Computed values

When the gas-phase protolysis MoOF4 + HI → MoOF3I + HF is calculated with transition-state theory with Eckart tunneling on ωB97M-V//ωB97X-D3(BJ) (remark: this method missed its lab check on rates; part of the path wasn't followed, so the barrier may be higher), the decadic logarithm of the reaction rate constant in cm³ per molecule per second at 100 °C in the high-pressure limit is -21.8, the decadic logarithm of the reaction rate constant in cm³ per molecule per second at 200 °C in the high-pressure limit is -20.0, the decadic logarithm of the reaction rate constant in cm³ per molecule per second at 300 °C in the high-pressure limit is -18.7 and the decadic logarithm of the reaction rate constant in cm³ per molecule per second at 400 °C in the high-pressure limit is -17.8.
When the vapor-phase conversion of RhCl(CO) into RhH(OH)Cl(CO) via H2O oxidative addition is calculated with transition-state theory with Eckart tunneling on CCSD(T)//ωB97X-D3(BJ) (remark: the same calculation in ωB97M-V missed its lab check on rates; needs a change of spin, so may be far slower; may be far slower at low pressure; its basis overbinds saddles with such heavy atoms, so the barrier is probably too low), the log10 of the HPL rate coefficient (cm³ molecule⁻¹ s⁻¹) on the singlet PES at 100 °C is -17.0, the log10 of the HPL rate coefficient (cm³ molecule⁻¹ s⁻¹) on the singlet PES at 200 °C is -16.1, the log10 of the HPL rate coefficient (cm³ molecule⁻¹ s⁻¹) on the singlet PES at 300 °C is -15.5 and the log10 of the HPL rate coefficient (cm³ molecule⁻¹ s⁻¹) on the singlet PES at 400 °C is -15.0.
When the formation of Mo(HCOO)(OH)I2 from MoO2I2 and HCHO via gas-phase addition is calculated with transition-state theory with Eckart tunneling on r2SCAN-D4//ωB97X-D3(BJ) (remark: not checked against measurements; needs a change of spin, so may be far slower; may be far slower at low pressure; a path in another spin may be far faster), the log10 of the HPL rate coefficient (cm³ molecule⁻¹ s⁻¹) on the singlet PES at 100 °C is -39.3, the log10 of the HPL rate coefficient (cm³ molecule⁻¹ s⁻¹) on the singlet PES at 200 °C is -34.7, the log10 of the HPL rate coefficient (cm³ molecule⁻¹ s⁻¹) on the singlet PES at 300 °C is -31.5 and the log10 of the HPL rate coefficient (cm³ molecule⁻¹ s⁻¹) on the singlet PES at 400 °C is -29.1.
When the gas-phase abstraction Ni(tmeda)Cl2 + H → Ni(CH3N(CH2)CH2CH2N(CH3)CH3)Cl2 + H2 (tmeda: tetramethylethylenediamine) is calculated with transition-state theory with Eckart tunneling on PW6B95-D3(BJ)//ωB97X-D3(BJ) (remark: not checked against measurements; spin-contaminated), the decadic logarithm of the reaction rate constant in cm³ per molecule per second at 100 °C in the high-pressure limit is -17.2, the decadic logarithm of the reaction rate constant in cm³ per molecule per second at 200 °C in the high-pressure limit is -16.1, the decadic logarithm of the reaction rate constant in cm³ per molecule per second at 300 °C in the high-pressure limit is -15.4 and the decadic logarithm of the reaction rate constant in cm³ per molecule per second at 400 °C in the high-pressure limit is -14.8.
We ran transition-state theory with Eckart tunneling on PW6B95-D3(BJ)//ωB97X-D3(BJ) on the gas-phase reaction MoH2Cp2 + cyclo[OSiH2OSiH2OSiH2OSiH2] → MoH(OSiH2OSiH2OSiH2OSiH3)Cp2 (second reactant: a molecular model of a siloxane ring of four Si; surface modeled: silica) (remark: not checked against measurements; part of the path wasn't followed, so the barrier may be higher) and found that its decadic logarithm of the reaction rate constant in cm³ per molecule per second at 100 °C in the high-pressure limit is -41.8, its decadic logarithm of the reaction rate constant in cm³ per molecule per second at 200 °C in the high-pressure limit is -36.4, its decadic logarithm of the reaction rate constant in cm³ per molecule per second at 300 °C in the high-pressure limit is -32.8 and its decadic logarithm of the reaction rate constant in cm³ per molecule per second at 400 °C in the high-pressure limit is -30.3.
When the vapor-phase conversion of MoF6 and Si2H6 into MoHF5 and SiH3SiH2F by exchange of ligands is calculated with transition-state theory with Eckart tunneling on PW6B95-D3(BJ)//ωB97X-D3(BJ) (remark: not checked against measurements), the decadic logarithm of the reaction rate constant in cm³ per molecule per second at 100 °C in the high-pressure limit is -25.4, the decadic logarithm of the reaction rate constant in cm³ per molecule per second at 200 °C in the high-pressure limit is -23.0, the decadic logarithm of the reaction rate constant in cm³ per molecule per second at 300 °C in the high-pressure limit is -21.4 and the decadic logarithm of the reaction rate constant in cm³ per molecule per second at 400 °C in the high-pressure limit is -20.2.
We ran transition-state theory with Eckart tunneling on ωB97M-V//ωB97X-D3(BJ) on the gas-phase abstraction pathway from SiCl(CH3)3 + H to Si(CH3)3 + HCl and found that its decadic logarithm of the reaction rate constant in cm³ per molecule per second at 100 °C in the high-pressure limit is -22.9, its decadic logarithm of the reaction rate constant in cm³ per molecule per second at 200 °C in the high-pressure limit is -20.3, its decadic logarithm of the reaction rate constant in cm³ per molecule per second at 300 °C in the high-pressure limit is -18.6 and its decadic logarithm of the reaction rate constant in cm³ per molecule per second at 400 °C in the high-pressure limit is -17.4.
We ran transition-state theory with Eckart tunneling on PBE0-D3(BJ)//ωB97X-D3(BJ) on the gas-phase reaction Si(CH3)3(OCH3) + C6H5OH → Si(CH3)3(OC6H5) + CH3OH (second reactant: a molecular model of a phenolic hydroxyl; surface modeled: an oxidised carbon mask, or a resist) (remark: not checked against measurements) and found that its decadic logarithm of the reaction rate constant in cm³ per molecule per second at 100 °C in the high-pressure limit is -32.1, its decadic logarithm of the reaction rate constant in cm³ per molecule per second at 200 °C in the high-pressure limit is -28.8, its decadic logarithm of the reaction rate constant in cm³ per molecule per second at 300 °C in the high-pressure limit is -26.6 and its decadic logarithm of the reaction rate constant in cm³ per molecule per second at 400 °C in the high-pressure limit is -25.1.
When the gas-phase reaction MoOF4 + SiH(NH2)3 → MoH(OSi(NH2)3)F4 (second reactant: a molecular model of a hydride on nitride; surface modeled: silicon nitride) is calculated with transition-state theory with Eckart tunneling on PW6B95-D3(BJ)//ωB97X-D3(BJ) (remark: not checked against measurements; another of the model's groups binds in the highest saddle, which may lie too low), the decadic logarithm of the reaction rate constant in cm³ per molecule per second at 100 °C in the high-pressure limit is -23.2, the decadic logarithm of the reaction rate constant in cm³ per molecule per second at 200 °C in the high-pressure limit is -21.7, the decadic logarithm of the reaction rate constant in cm³ per molecule per second at 300 °C in the high-pressure limit is -20.7 and the decadic logarithm of the reaction rate constant in cm³ per molecule per second at 400 °C in the high-pressure limit is -20.0.
When the gas-phase protolysis Pt(acac)2 + HCl → Pt(acac)Cl + Hacac (Hacac: acetylacetone (enol), acac: acetylacetonate) is calculated with transition-state theory with Eckart tunneling on PW6B95-D3(BJ)//ωB97X-D3(BJ) (remark: the same calculation in ωB97M-V missed its lab check on rates), the decadic logarithm of the reaction rate constant in cm³ per molecule per second at 100 °C in the high-pressure limit is -28.5, the decadic logarithm of the reaction rate constant in cm³ per molecule per second at 200 °C in the high-pressure limit is -25.2, the decadic logarithm of the reaction rate constant in cm³ per molecule per second at 300 °C in the high-pressure limit is -23.0 and the decadic logarithm of the reaction rate constant in cm³ per molecule per second at 400 °C in the high-pressure limit is -21.5.
We ran transition-state theory with Eckart tunneling on PBE0-D3(BJ)//ωB97X-D3(BJ) on the gas-phase silylation Al(CH3CH(CH3)O)(CH3)2 + Si2H6 → Al(CH3CH(CH3)O)(SiH3)(CH3) + SiH3CH3 (remark: not checked against measurements) and found that its decadic logarithm of the reaction rate constant in cm³ per molecule per second at 100 °C in the high-pressure limit is -34.2, its decadic logarithm of the reaction rate constant in cm³ per molecule per second at 200 °C in the high-pressure limit is -30.4, its decadic logarithm of the reaction rate constant in cm³ per molecule per second at 300 °C in the high-pressure limit is -27.9 and its decadic logarithm of the reaction rate constant in cm³ per molecule per second at 400 °C in the high-pressure limit is -26.1.
When the formation of MoH(O)(OH)I2 from MoO2I2 and H2 via gas-phase addition is calculated with transition-state theory with Eckart tunneling on PW6B95-D3(BJ)//ωB97X-D3(BJ) (remark: not checked against measurements; may be far slower at low pressure), the decadic logarithm of the reaction rate constant in cm³ per molecule per second at 100 °C in the high-pressure limit is -35.1, the decadic logarithm of the reaction rate constant in cm³ per molecule per second at 200 °C in the high-pressure limit is -30.5, the decadic logarithm of the reaction rate constant in cm³ per molecule per second at 300 °C in the high-pressure limit is -27.3 and the decadic logarithm of the reaction rate constant in cm³ per molecule per second at 400 °C in the high-pressure limit is -25.0.